Simulation summary

[r²SCAN] Au₄Zn₃ (space group R3̄m, no. 166): E_form = -0.2 eV/atom
[r2SCAN+rVV10] CsRb₂OsBr₈ (space group P1̄, no. 2): E_form = -1.1 eV/atom
[r²SCAN] La2Pd2Ge3 (space group Cmcm): E_form = -0.9 eV/atom
[r2SCAN+rVV10] Tl5Sr3Br12 (space group P-62m): E_form = -1.5 eV/atom